First-principles data

1. ordered Mg0.5Zn0.5Ag2SiS4 (space group Amm2): r2SCAN meta-GGA electron effective mass 0.24 electron masses
2. SnCoV2 (space group Immm): RPA@r2SCAN formation energy -0.1 eV per atom
3. HgNa4P2 (space group R-3m), -1.5% strain applied along the [0001] axis: HSE06@PBE calculated smallest direct gap 1.910 eV
4. CrCdKBr6 (space group P312): HSE06 hybrid DFT volume 34 Å³ per atom
5. Co5CuAg6 (space group Cmmm): EAM (force field) shear modulus (Hill average) 49.43 GPa, Young's modulus (Hill average) 133.4 GPa, Poisson's ratio (Hill average) 0.350, longitudinal speed of sound in a polycrystal 4.701 km/s, transverse speed of sound in a polycrystal 2.261 km/s, elastic Debye temperature 311.1 K
6. Ta5Sb (space group P2/m): DFT-LDA density of states within about 0.2 eV of the Fermi level 0.670 states/eV per atom
7. In5GaSb3As3 (space group Cm): DFT (PBEsol) formation energy -0.1 eV per atom
8. Pb3CoMn2 (space group Cmmm): TASK magnetic moment 1.5 μB per atom